Simulation summary

1. ThRu4P12 (Im-3), neutral P vacancy, 34-atom cell: r²SCAN average outward displacement of the defect's nearest neighbors 0.033 Å, maximum atomic displacement in the host lattice 0.175 Å
2. SrPdNiZn (R3m): MACE-MPA-0 (machine-learned potential) (remark: without LO-TO splitting) highest phonon wavenumber at q = 0 (without LO–TO splitting) 199 cm-1
3. PtS4Se2Sn2 (Cm, No. 8), two-dimensional (2D) nanosheet, thickness of 2 layers: rev-vdW-DF2 directional harmonic mean hole mass ⟨1/m_h*⟩⁻¹ 0.406 mₑ
4. Fe4Ir5V4 (I4/m, No. 87): PBEsol electronic density of states near the Fermi level (within about 0.4 eV) 0.999 states/eV per atom, VRH shear modulus G 150.1 GPa, Hill-averaged Young's modulus 385.4 GPa, c11 475.9 GPa, c12 205.9 GPa, c13 225.4 GPa
5. W2SnS5Te (Cm), sheet, 2 layers: rVV10 cleavage energy 0.45 J m⁻²
6. Cu2O2ScSe2Y (P4mm, No. 99), La(Y), substitution level 1/4: r²SCAN substitution energy E_sub 0.18 eV
7. Li3AcBi2 (P-3m1): PET-MAD-S 1.6 (machine-learned potential) B_0 31 GPa
8. Mn2Se4Ti (P1, No. 1), Sb(Se) (next to 3 Mn and 1 Ti), substitution level 1/20: r²SCAN lattice parameter a 3.701 Å, unit-cell parameter b 6.575 Å, unit-cell parameter c 7.143 Å, mean distance between the dopant and its 4 nearest neighbours 2.744 Å, atomic volume change ΔΩ/Ω_0 0.176 %
9. FIrS (R3m, No. 160), Sb(S), substitution level 1/16: r2SCAN+D3(BJ) theoretical largest spacing between adjacent energy levels near the Fermi level 1.251 eV, theoretical HOMO-LUMO gap 0.000 eV
10. RbGaSbH (P3m1), (11-20) surface, 6.5 Å film: HSE06 height difference between the highest and lowest nuclei in the film 6.176 Å, minimum atomic pair distance r_min 1.606 Å
11. Sb4STe5, sheet: r²SCAN conduction band minimum below the vacuum level 4.18 eV
12. Br2O2Pb4S (C2/m, No. 12), two-dimensional (2D) nanosheet, thickness of 2 layers: vdW-DF-cx conduction band minimum below the vacuum level 3.68 eV
13. S3TeZr2 (C2/m, No. 12), Sb(S) (site 2 of 3), substitution level 1/18: rev-vdW-DF2 theoretical HOMO-LUMO gap 0.000 eV
14. Pb2HgO2Cl2 (C2/m), (110) surface, 11.0 Å film: LDA conduction band minimum below the vacuum level 3.80 eV
15. Bi2CdK4(11-20) surface (R-3m, No. 166), 9.1 Å thin film: N12-SX theoretical band gap E_g 0.61 eV
16. TaPt2Pd (Pmmn), (100) surface, 13.6 Å film: r2SCAN+SOC electronic density of states near the Fermi level (within about 0.2 eV) 0.400 states/eV per atom